compound	symmetry	system	theory	result
Co2PF	R-3m	at 6 GPa	MS2	density of states N(E) averaged over approximately E_F ± 0.2 eV 0.632 states/eV per atom; Fermi-surface average of v_F 2.900 10⁵ m/s
ZrBaGe₂	No. 31	+2% uniaxial strain along [010], other dimensions held	PBEsol	density of states N(E) averaged over approximately E_F ± 0.2 eV 0.598 states/eV per atom; strain energy 3.277 meV atom⁻¹; uniaxial normal stress (compression negative) 2.130 GPa